Computed values

We ran DFT (LDA) on hexagonal Ca3SeC3 (P-6m2) and found that its hole conductivity effective mass (directional harmonic mean) is 0.569 m0. When a neutral Pt-on-P antisite in K4PtP2 (R-3m) (28-atom cell) is calculated with DFT-r2SCAN, the electronic density of states near the Fermi level (within about 0.4 eV) is 0.712 states/eV per atom. When trigonal RbLiRhF6(11-20) (P312) (10.5 Å thick film) is calculated with DFT-r2SCAN, the largest on-site spin moment is 0.633 μB. When tetragonal Ir2CoZn(100) (I-4m2) (7.4 Å thick film) is calculated with HSE12s, the net magnetization is 0.72 Bohr magnetons per atom.